Simulation summary

formula & space group & method & result & measured \\
\hline
Ti3Pd5 & P4/mmm & r2SCAN & lattice parameter along the a axis 3.275 angstrom; c lattice constant 11.45 angstrom & a = 3.263, c = 11.436 Å (tetragonal tP8) \\
Pb3SnSe4 & Cmmm & r2SCAN & lattice parameter along the a axis 8.689 angstrom; unit-cell edge length b 12.28 angstrom; c lattice constant 4.341 angstrom & - \\